Simulation summary

formula  space group  case  functional  remark  result
L12 ZrRh<sub>3</sub>  -  -  GGA-PBEsol  -  N(E) within ~0.2 eV of E<sub>F</sub> 0.894 states/eV per atom; mean Fermi speed 4.363 10⁵ m/s; direction-averaged Drude plasma frequency 6.123 eV; directionally averaged resistivity–mean free path product 7.086 10⁻¹⁶ Ω m²
ZrTi<sub>2</sub>Co<sub>6</sub>Ge<sub>3</sub>  Immm, No. 71  -  DFT-LDA  -  theoretical band gap 0.0 eV
RuCu  P4/nmm, No. 129  -  GGA-PBEsol  -  basal-plane resistivity due to electron-phonon scattering at 300 K 7.910 uOhm cm; ρ<sub>c</sub> (phonon-limited, 300 K) 14.86 uOhm cm; EPC constant λ 0.380; electron mean free path at 300 K 7.565 nm
SrAgAsO<sub>4</sub>  Cmcm, No. 63  cell parameters taken from CaAgAsO<sub>4</sub>  r²SCAN  -  lowest zone-center optical phonon frequency (negative if imaginary) -75.78 cm^-1
CaNbB<sub>4</sub>  P6/mmm, No. 191  -  r2SCAN+rVV10  -  formation energy -0.6 eV per atom
SrInZn<sub>2</sub>Ga  Imm2, No. 44  -  GGA-PBEsol  -  theoretical band gap 0.0 eV
ZnPd<sub>2</sub>Al<sub>4</sub>  Cmmm, No. 65  -  r²SCAN  -  resistivity ρ at 300 K 11 uOhm cm
LaBiAl<sub>2</sub>O<sub>6</sub>  R3, No. 146  -  DFT-LDA  without LO-TO splitting  maximum zone-center phonon frequency (no LO-TO splitting) 745 cm^-1
AuSnSb  Pmn21  -  GGA-PBEsol  -  lowest zone-center optical phonon frequency (negative if imaginary) 44.27 cm^-1; EPC constant λ 0.428; electron mean free path at 300 K 8.765 nm
Ta<sub>2</sub>ZrWC<sub>3</sub>  R3m, No. 160  cell parameters taken from Ta<sub>2</sub>NbWC<sub>3</sub>  HSE  -  theoretical band gap 0.0 eV
ZnSiO3  Amm2  -  TASK  -  theoretical E<sub>g</sub>^dir 5.094 eV
Zr4Fe2Pd2Bi3Sb  C2  on the lattice of Zr4Fe2Ni2Bi3Sb  HSE  without LO-TO splitting  maximum zone-center phonon frequency (no LO-TO splitting) 269 cm^-1
ordered W<sub>0.5</sub>Mo<sub>0.5</sub>O<sub>2</sub>  Cmmm, No. 65  -  GGA-PBEsol  -  bulk modulus K 299 GPa
Cs2ThBr2Cl3I  Fmm2  -  r2SCAN+D3(BJ)  -  theoretical band gap 4.1 eV
TiPt<sub>3</sub>  I4/mmm, No. 139  -  rev-vdW-DF2  -  formation energy -0.8 eV per atom
Hf<sub>3</sub>Se<sub>2</sub>  I4/mmm, No. 139  +0.5% [110] uniaxial strain  r2SCAN+D3(BJ)  -  cell parameter a 3.544 Å; unit-cell edge length c 16.77 Å; ρ<sub>calc</sub> 10.93 g/cm³; mean NN distance 2.735 Å; smallest first-neighbour distance of selenium 2.707 Å; maximum distance from Se to its first-shell neighbors 2.845 Å